Formula	Symmetry	Case	Theory	Remark	Defect formation energy [eV]
IrRh	No. 166	neutral Rh vacancy defect, Rh-rich limit, 32-atom supercell	r²SCAN+D3(BJ)-ATM	doubtful	1.79
InAlP2	Cm	neutral P-on-In antisite (site 1 of 3), 36-atom cell, from the pure elements	DFT (r2SCAN)	-	2.48
SrPb3Ti4O12	No. 38	neutral O vacancy defect (site 3 of 5), supercell size: 40 atoms, reference: pure elements	r²SCAN+rVV10	-	5.65
CaNi4Al8	No. 12	neutral Ca-on-Ni antisite, supercell size: 26 atoms, reference: pure elements	r²SCAN-L	doubtful: it includes the strain energy of another functional's geometry	4.63
ordered Sn0.5GeSi1.5N4	No. 44	neutral Si vacancy defect (4-fold site), supercell size: 28 atoms, reference: pure elements	vdW-DF-cx	doubtful: it includes the strain energy of another functional's geometry	8.50
TlIn4I5	No. 71	neutral In self-interstitial, supercell size: 30 atoms, reference: pure elements	DFT (r2SCAN)	doubtful: the cells may differ in a second way, such as a distortion that only some of them made, so their differences needn't come from the stated change	1.14
Ga5Al2As7	No. 44	neutral As-on-Ga antisite (site 3 of 3), supercell size: 28 atoms, reference: pure elements	SG4	-	1.91
ThFe4P12	Im-3	neutral P-on-Fe antisite, 34-atom cell, from the pure elements	hybrid DFT (HSE06)	doubtful: it includes the strain energy of another functional's geometry	4.42